Compound & Space group & System & Functional & Volume [Å³ per atom] \\
\hline
YLuO3 & P3m1 & -1.5% biaxial strain in the (0001) plane & PBE & 13 \\
YScAlN3 & Amm2 & - & MACE-MPA-0 (machine-learned potential) & 12 \\
ordered K$_{0.8}$Na$_{0.2}$Cl & #12 & -1% isotropic strain within the (001) plane & SevenNet-l3i5+D3(BJ) (machine-learned potential) & 28 \\
Ba$_2$SnPbO$_6$ & #123 & - & PBEsol & 15 \\
MgZn$_5$O$_6$ & #8 & -2% [100] uniaxial strain & rigid-ion Morse (force field) & 12 \\
HfTi3O8 & Cmmm & - & GFN1-xTB (tight binding) & 10 \\
Sr$_3$Ru$_2$O$_5$Br$_2$ & #139 & +3% isotropic strain within the (001) plane & PBEsol & 17 \\
TaMoSe4 & P-6m2 & - & PBE+D3(BJ) & 20 \\
ordered MoS$_{1.5}$Te$_{0.5}$ & #156 & - & r2SCAN+rVV10 & 20 \\
SrAl$_2$ZrO$_6$ & #155 & under 8 GPa pressure & PBEsol & 10 \\
Al$_6$C$_5$ & #12 & - & PBEsol & 11 \\
MoSSe & #187 & - & LDA & 18 \\